Computed values

Compound; Symmetry; System; Functional; Result
AlZnMg₆; P6̄m2; -; optPBE-vdW; DOS within ~0.4 eV of EF 0.380 states/eV per atom
Al₂Ga₂N₃P; R3m; Ge substituting for Al (3-fold site), 1 of 8 replaced; r²SCAN+SOC; DOS within ~0.4 eV of EF 0.121 states/eV per atom
In₂Sc₆O; Fm3̄m; neutral In interstitial, 36-site supercell; HSE; DOS within ~0.4 eV of EF 0.792 states/eV per atom
AlRhHf; Pnma; Sn substituting for Al, 1 of 8 replaced; r²SCAN; DOS within ~0.4 eV of EF 0.479 states/eV per atom
VTi₂Ta₃C₆; P1̄; Sn substituting for Ta (site 2 of 2), 1 of 6 replaced; HSEsol; DOS within ~0.4 eV of EF 0.290 states/eV per atom
Ti₄LaCa₃O₁₂; Pm; -; DFT-LDA; DOS within ~0.4 eV of EF 0.204 states/eV per atom
Ru₂YAsP; Fmm2; -; HISS+SOC; DOS within ~0.4 eV of EF 0.242 states/eV per atom
Zn₃Cd₂O₅; R3̄m; -; GGA-PBEsol; DOS within ~0.4 eV of EF 0.207 states/eV per atom
Mo₅Ta₃; Cmmm; neutral Mo antisite on the Ta site (site 1 of 2), 32-site supercell; r²SCAN; DOS within ~0.4 eV of EF 0.524 states/eV per atom
MoWV₂S₈; P6̄m2; neutral Li in an interstitial position, 36-site supercell; r²SCAN+D3(BJ)-ATM; "DOS within ~0.4 eV of EF 0.219 states/eV per atom; spin polarisation in the vicinity of the Fermi level -55.49 %; total magnetization of the cell 4.762 μB; maximum spin magnetic moment on a single atom 0.885 μB"
Be12W; I4/mmm; -; OFR2; DOS within ~0.4 eV of EF 0.148 states/eV per atom
Pd₂B; Pnnm; -; optB88-vdW; DOS within ~0.4 eV of EF 0.271 states/eV per atom